formula & symmetry & system & method & ionization potential [eV] \\
\hline
AgPS & #62 & (100) surface, 11.8 Å thin film & r2SCAN & 4.69 \\
InS$_{3}$Si & #12 & 2D sheet, thickness 1 layer & rev-vdW-DF2 & 6.10 \\
F$_{6}$SbTl & #12 & (100) surface, 11.4 Å thin film & HSE06 & 9.03 \\
As$_{5}$BGa$_{2}$In$_{2}$ & #160 & (11$\bar{2}$0) surface, 4.0 Å thin film & r2SCAN+D3(BJ) & 5.50 \\
Cs$_{2}$H$_{5}$N & #8 & (010) surface, 4.4 Å thin film & TASK & 3.10 \\
GeO$_{4}$Ra$_{2}$ & #139 & (001) surface, 13.3 Å thin film & HSE12s & 3.78 \\
GaHRbSb & #156 & (11$\bar{2}$0) surface, 10.9 Å thin film & N12 & 3.63 \\
NaLiSeO4 & I-4 & (100) surface, 5.3 Å film & PBEsol & 6.60 \\